Calculated properties

Within r2SCAN, TiW2Ru5B2 in P4/mbm is found to have an optical reflectivity R at 450 nm of 59 %, an optical reflectivity R at 550 nm of 57 %, an optical reflectivity R at 633 nm of 55 % and an optical reflectivity R at 650 nm of 56 %. Sr2YScS4 in P2/m was studied in r2SCAN, where its optical reflectivity R at 450 nm equals 6 %, its optical reflectivity R at 550 nm equals 9 %, its optical reflectivity R at 633 nm equals 32 % and its optical reflectivity R at 650 nm equals 36 %. W2AlB in P63/mmc was studied in r2SCAN, where its optical reflectivity R at 450 nm equals 41 %, its optical reflectivity R at 550 nm equals 43 %, its optical reflectivity R at 633 nm equals 46 % and its optical reflectivity R at 650 nm equals 46 %. RbAg2Br6 in C2/m was studied in r²SCAN+rVV10, where its optical reflectivity R at 450 nm equals 10 %, its optical reflectivity R at 550 nm equals 14 %, its optical reflectivity R at 633 nm equals 19 % and its optical reflectivity R at 650 nm equals 20 %. CaRu2GeAs in I4mm was studied in r2SCAN, where its optical reflectivity R at 450 nm equals 38 %, its optical reflectivity R at 550 nm equals 44 %, its optical reflectivity R at 633 nm equals 47 % and its optical reflectivity R at 650 nm equals 46 %. Within r2SCAN, SrGa4 in I4/mmm is found to have an optical reflectivity R at 450 nm of 60 %, an optical reflectivity R at 550 nm of 58 %, an optical reflectivity R at 633 nm of 57 % and an optical reflectivity R at 650 nm of 58 %. LaPt5 in P6/mmm was studied in r2SCAN, where its optical reflectivity R at 450 nm equals 58 %, its optical reflectivity R at 550 nm equals 66 %, its optical reflectivity R at 633 nm equals 63 % and its optical reflectivity R at 650 nm equals 63 %. Within r2SCAN, CsRh2As2 in I4/mmm is found to have an optical reflectivity R at 450 nm of 40 %, an optical reflectivity R at 550 nm of 41 %, an optical reflectivity R at 633 nm of 33 % and an optical reflectivity R at 650 nm of 31 %. Li2PtP2 in P4/mbm was studied in r2SCAN, where its optical reflectivity R at 450 nm equals 30 %, its optical reflectivity R at 550 nm equals 26 %, its optical reflectivity R at 633 nm equals 22 % and its optical reflectivity R at 650 nm equals 22 %. Within r2SCAN, ordered NbGa1.5Al1.5 in P-4m2 is found to have an optical reflectivity R at 450 nm of 53 %, an optical reflectivity R at 550 nm of 51 %, an optical reflectivity R at 633 nm of 52 % and an optical reflectivity R at 650 nm of 52 %. Within r2SCAN, MgFePt2 in P4/mmm is found to have an optical reflectivity R at 450 nm of 63 %, an optical reflectivity R at 550 nm of 65 %, an optical reflectivity R at 633 nm of 63 % and an optical reflectivity R at 650 nm of 63 %. Within r2SCAN, Nb4Rh in R-3m is found to have an optical reflectivity R at 450 nm of 63 %, an optical reflectivity R at 550 nm of 69 %, an optical reflectivity R at 633 nm of 70 % and an optical reflectivity R at 650 nm of 71 %. Within r2SCAN, LaCu4Zn8 in I4/mmm is found to have an optical reflectivity R at 450 nm of 64 %, an optical reflectivity R at 550 nm of 66 %, an optical reflectivity R at 633 nm of 65 % and an optical reflectivity R at 650 nm of 65 %. Within r2SCAN, NbPt5 in Cmmm is found to have an optical reflectivity R at 450 nm of 64 %, an optical reflectivity R at 550 nm of 63 %, an optical reflectivity R at 633 nm of 62 % and an optical reflectivity R at 650 nm of 63 %. Within r2SCAN, Sr2IrGa3 in P63/mmc is found to have an optical reflectivity R at 450 nm of 46 %, an optical reflectivity R at 550 nm of 49 %, an optical reflectivity R at 633 nm of 49 % and an optical reflectivity R at 650 nm of 49 %. TiPdCuAu in I-4m2 was studied in r2SCAN, where its optical reflectivity R at 450 nm equals 57 %, its optical reflectivity R at 550 nm equals 54 %, its optical reflectivity R at 633 nm equals 56 % and its optical reflectivity R at 650 nm equals 56 %. Rh3SnB in I4/mcm was studied in r2SCAN, where its optical reflectivity R at 450 nm equals 46 %, its optical reflectivity R at 550 nm equals 50 %, its optical reflectivity R at 633 nm equals 54 % and its optical reflectivity R at 650 nm equals 55 %. Within r2SCAN, IrGe in Pnma is found to have an optical reflectivity R at 450 nm of 46 %, an optical reflectivity R at 550 nm of 44 %, an optical reflectivity R at 633 nm of 43 % and an optical reflectivity R at 650 nm of 43 %. Within r2SCAN, NiGaSi in P4/nmm is found to have an optical reflectivity R at 450 nm of 54 %, an optical reflectivity R at 550 nm of 35 %, an optical reflectivity R at 633 nm of 38 % and an optical reflectivity R at 650 nm of 42 %. HfMnCo4 in F-43m was studied in r2SCAN, where its optical reflectivity R at 450 nm equals 55 %, its optical reflectivity R at 550 nm equals 58 %, its optical reflectivity R at 633 nm equals 62 % and its optical reflectivity R at 650 nm equals 62 %. Within r2SCAN, Ag6AuSb in P-1 is found to have an optical reflectivity R at 450 nm of 64 %, an optical reflectivity R at 550 nm of 66 %, an optical reflectivity R at 633 nm of 71 % and an optical reflectivity R at 650 nm of 72 %. Mg4RuPtSi2 in P-6m2 was studied in r2SCAN, where its optical reflectivity R at 450 nm equals 46 %, its optical reflectivity R at 550 nm equals 49 %, its optical reflectivity R at 633 nm equals 47 % and its optical reflectivity R at 650 nm equals 49 %. Within r2SCAN, La7Ir3 in P63mc is found to have an optical reflectivity R at 450 nm of 47 %, an optical reflectivity R at 550 nm of 52 %, an optical reflectivity R at 633 nm of 55 % and an optical reflectivity R at 650 nm of 56 %. ZrCu2Al2 in P4/nmm was studied in r2SCAN, where its optical reflectivity R at 450 nm equals 45 %, its optical reflectivity R at 550 nm equals 44 %, its optical reflectivity R at 633 nm equals 45 % and its optical reflectivity R at 650 nm equals 45 %.